Calculated properties

solid Hf(C14H18Si2)(NEt2)2 (C14H18Si2 has SMILES C[Si]1(C)c2ccc[c-]2[Si](C)(C)c2ccc[c-]21), molecular crystal, SG P21/c, 4 f.u./primitive cell, hypothetical packing modeled on the Zr analog by r²SCAN+rVV10//rev-vdW-DF2 (remark: the same calculation in rev-vdW-DF2 missed its lab check on differences between like compounds) → static-lattice sublimation energy 149.6 kJ mol⁻¹, enthalpy of sublimation at 298 K, estimated as the static sublimation energy minus 2RT 144.6 kJ mol⁻¹
isolated slab with 8 metal-atom layers built from bulk ferroelectric Pca21 ZrO₂ in the (011) orientation, polar c direction, ε∥ = -3% (biaxial), each 36 Å² cell carrying 1 extra OH⁻ on its positive surface and 1 extra H⁺ on its negative surface by r²SCAN+rVV10 (remark: not checked against measurements) → bulk in-plane stress parallel to the 5.12 Å cell axis at the film's strain (negative if compressive) -12.80 GPa, in-plane stress perpendicular to the 5.12 Å cell edge in the bulk crystal at the same strain (tensile positive) -10.58 GPa, bulk shear stress magnitude τ at the same strain (in-plane, along the 5.12 Å cell edge) 0.00 GPa